DFT (PBEsol) gives RbNaPH in P3m1 an electron effective mass m* of 0.26 m0.
DFT (r2SCAN) predicts that orthorhombic Ga$_{5}$AlAs$_{4}$Sb$_{2}$ in Pmm2 (remark: doubtful) has an electron effective mass m* of 0.06 m0.
hybrid DFT (HSE06) gives rhombohedral Ca$_{4}$MgSe$_{5}$ in R$\bar{3}$m an electron effective mass m* of 0.41 m0.
r²SCAN+SOC predicts that tetragonal LiSrP in P4/nmm has an electron effective mass m* of 0.26 m0.
EV93 gives rhombohedral MgGa$_{2}$SnO$_{6}$ in R3 an electron effective mass m* of 0.27 m0.
WC predicts that MgCd4S5 in I-4m2 has an electron effective mass m* of 0.15 m0.
LMBJ predicts that BaGaInS4 in P4/nbm has an electron effective mass m* of 0.48 m0.
r²SCAN+D3(BJ) gives RbAgSi2 in P4/mmm an electron effective mass m* of 0.51 m0.
DFT (r2SCAN) gives orthorhombic CsCuCdTe$_{2}$ in Cmme an electron effective mass m* of 0.46 m0.
TASK predicts that Li2Ba2ZrS5 in C2/m has an electron effective mass m* of 0.68 m0.
DFT (PBEsol) predicts that tetragonal BaCaH$_{2}$N$_{2}$ in I4$_{1}$md has an electron effective mass m* of 0.31 m0.
DFT (PBEsol) gives tetragonal NaBaTeF in P4/nmm an electron effective mass m* of 0.34 m0.
DFT (PBEsol) gives BaAl2Po4 in I422 an electron effective mass m* of 0.24 m0.
DFT (PBEsol) predicts that trigonal ScCu$_{3}$Al$_{2}$O$_{6}$ in P$\bar{3}$m1 has an electron effective mass m* of 0.64 m0.
SCAN+rVV10 predicts that orthorhombic BaHN in Pnma has an electron effective mass m* of 0.59 m0.
DFT (PBEsol) gives orthorhombic K$_{5}$H$_{4}$I in Immm (remark: doubtful) an electron effective mass m* of 0.69 m0.